formula  symmetry  theory  result
F2 Mg1 O2 Sn1  Pmmm, No. 47  r2SCAN  volumetric mass density 5.00 g/cm^3; energy relative to the most stable decomposition products 97 meV atom⁻¹; cohesive energy (E_coh) 4.82 eV/atom
In1 Si1 Te3  P-31m, No. 162  r2SCAN+rVV10  volumetric mass density 5.58 g/cm^3; energy relative to the most stable decomposition products -40 meV atom⁻¹; cohesive energy (E_coh) 3.29 eV/atom
K1 Mo1 O2  R-3m, No. 166  r2SCAN+U  volumetric mass density 5.03 g/cm^3; energy relative to the most stable decomposition products 5 meV atom⁻¹
C14 La4 Sr3  Immm, No. 71  r2SCAN  volumetric mass density 4.41 g/cm^3; cohesive energy (E_coh) 6.30 eV/atom; DOS at the Fermi level 0.27 per eV per atom
Na2NiHfO4  P2/m  r2SCAN+U  volumetric mass density 6.36 g/cm^3; energy relative to the most stable decomposition products 40 meV atom⁻¹
PbSn2PoTe2  I4/mmm  r2SCAN+rVV10  volumetric mass density 7.55 g/cm^3; energy relative to the most stable decomposition products 16 meV atom⁻¹; cohesive energy (E_coh) 3.20 eV/atom
Al1 Ga1 I4  P212121, No. 19  r2SCAN  volumetric mass density 3.81 g/cm^3; cohesive energy (E_coh) 2.56 eV/atom
Sb1 Te1  P-3m1, No. 164  optB86b-vdW  volumetric mass density 6.41 g/cm^3; energy relative to the most stable decomposition products 2 meV atom⁻¹; DOS at the Fermi level 0.02 per eV per atom
C14 Laves phase Mg2Cu3Si  -  r2SCAN  volumetric mass density 5.29 g/cm^3; energy relative to the most stable decomposition products -74 meV atom⁻¹; cohesive energy (E_coh) 3.54 eV/atom; DOS at the Fermi level 0.21 per eV per atom
Ag3VSe4  P-43m  r2SCAN+rVV10  volumetric mass density 5.07 g/cm^3; energy relative to the most stable decomposition products 63 meV atom⁻¹; cohesive energy (E_coh) 3.47 eV/atom
Se14 Sr5  P-4, No. 81  r2SCAN+rVV10  volumetric mass density 5.10 g/cm^3; energy relative to the most stable decomposition products 72 meV atom⁻¹; cohesive energy (E_coh) 3.69 eV/atom
Ag1 Os3 Re2  P-6m2, No. 187  r2SCAN+rVV10  volumetric mass density 19.87 g/cm^3; energy relative to the most stable decomposition products 155 meV atom⁻¹; cohesive energy (E_coh) 7.41 eV/atom; DOS at the Fermi level 0.40 per eV per atom
F1 Mo4 O7  P1, No. 1  r2SCAN  volumetric mass density 6.34 g/cm^3; energy relative to the most stable decomposition products 19 meV atom⁻¹; cohesive energy (E_coh) 5.72 eV/atom; DOS at the Fermi level 0.20 per eV per atom
In1 Tl2  I4/mmm, No. 139  optB86b-vdW  volumetric mass density 9.98 g/cm^3; energy relative to the most stable decomposition products 15 meV atom⁻¹; DOS at the Fermi level 0.48 per eV per atom
As8 Cd1 K8 Zn7  P-6m2, No. 187  r2SCAN+rVV10  volumetric mass density 3.92 g/cm^3; cohesive energy (E_coh) 2.45 eV/atom
Re1 Ti2 Zr6  C2/m, No. 12  r2SCAN  volumetric mass density 7.33 g/cm^3; energy relative to the most stable decomposition products 55 meV atom⁻¹; cohesive energy (E_coh) 5.74 eV/atom; DOS at the Fermi level 1.19 per eV per atom